We ran r²SCAN on monoclinic BaCoN3 in C2/m and found that its energy above the convex hull is 0.0 meV per atom, its atomisation energy per atom is 4.64 eV/atom and its ρ is 4.20 g/cc.
We ran r²SCAN on hexagonal Sc5Sn3 in P63/mcm and found that its root-mean-square displacement of Sc along one axis at 0 K is 0.048 Å and its root-mean-square displacement of Sn along one axis at 0 K is 0.037 Å.